Simulation summary

DFT (r2SCAN) run on BaSmCuS3 [Cmcm] (remark: 4f moments left out) finished: total magnetic moment per atom = 0.0 μB/atom
r²SCAN+U+rVV10 run on ordered W0.5Mo0.5Cl3 [F222] finished: theoretical band gap = 3.3 eV